Simulation summary

In3N2P (P3m1) | r²SCAN (remark: without LO-TO splitting) | highest-frequency Γ mode without LO–TO splitting 549 1/cm
CuInSnS₄ (#82) | r²SCAN (remark: doubtful: two programs disagree under PBEsol) | directional harmonic mean hole mass ⟨1/mh*⟩⁻¹ 0.508 m_0
SrPb3Ga4O10 (P1) | PBEsol | formation energy -1.70 eV per atom
In₂Al₂N₃P (#25) | r²SCAN | average volume per atom 14.9 Å3/atom